Compound	Case	Method	Remark	Result
NH₂-covered α-cristobalite SiO₂(101) (coverage 4.9 nm⁻²)	reaction N-H* + ZrCp(NMe2)3 → N-Zr(C5H5)(NMe2)2* + HNMe2 (first ligand exchange), 1.63 nm² cell	r²SCAN+rVV10	not checked against measurements; the surface is metastable, as it has a lower form	binding energy of the reactant to the surface (negative if bound) -0.93 eV; ΔE_rxn (separated reactants → separated products) -0.64 eV; energy of the separated products relative to the separated reactants for the best site identified -0.77 eV; energy of reaction with all products still adsorbed, relative to the isolated reactants -1.01 eV; energy required to desorb the gaseous product 0.37 eV
SiH₄(ads) on (Co,Si)-terminated CoSi(100) with CO(ads) already present at 3.4 nm⁻²	1.17 nm² cell	rev-vdW-DF2	this method missed its lab check on clean surfaces; it may split as it lands	binding energy to the surface (negative if bound) -1.23 eV